Simulation summary

Compound & Case & Functional & Remark & log10 of net reaction events per site per second at 150 °C, disregarding competing reactions & log10 of net reaction events per site per second at 250 °C, disregarding competing reactions & log10 of net reaction events per site per second at 350 °C, disregarding competing reactions \\
\hline
amorphous HfO$_2$ with 6.7 OH/nm² & reaction O-H* + GaCl3 → O-GaCl2* + HCl at a full inhibitor layer of aniline (bound by aniline + OH* → C6H6N* + H2O; 4.2 per nm²), surface cell area 1.19 nm², p = 10 Pa & transition-state theory on optB88-vdW//r2SCAN+rVV10 & not checked against measurements; one patch of a glass that a learned potential made; with estimated vibrations & -7.0 & -5.9 & -5.1 \\